Calculations on Ti substituting for Ta in TaVAl6 (P4/mmm) (1 in 4) with r²SCAN yield a unit-cell edge length a of 3.789 Å, a c lattice constant of 8.380 Å, an average distance from the dopant site to its 12 nearest neighbors of 2.791 Å and a per-atom volume change ΔV/V_0 of -0.037 %. Calculations on the Sb(Hg) defect in HgGaAlS3Se (P1) (1-in-5 replacement) with r2SCAN+rVV10 yield a M_tot per cell of 1 μ_B and a maximum local spin moment of 0.306 μ_B. Calculations on the neutral Y(In) defect in YNi4In (F-43m) (24-site supercell, all Δμ = 0 relative to the elemental phases) with GGA-PBEsol yield an energy of formation of -0.19 eV. With HLE17, we obtain for the (110) surface of NaCuC2 (P4/mmm) (13.1 Å film) an electron affinity χ of 3.90 eV. Calculations on the Pt(Ti) defect in ramsdellite titanium dioxide (1-in-8 replacement) with vdW-DF3-opt1 yield a substitution energy E_sub of 8.16 eV. With N12, we obtain for the neutral V(Ga) defect (site 2 of 3) in Ga3Al4As6Sb (Imm2) (calculated in a cell of 28 atoms) a computed largest eigenvalue gap in the neighborhood of the Fermi level of 0.536 eV and a computed HOMO-LUMO energy gap ΔE_HL of 0.000 eV. Calculations on a sheet of ScInS3 (Cmc21) (1 layer) with LDA yield a cleaving energy of 0.20 J/m2. Calculations on Pd4Cu (I4/mmm) with GGA-PBEsol yield a density of states N(E) averaged over approximately E_F ± 0.2 eV of 1.671 states/eV per atom.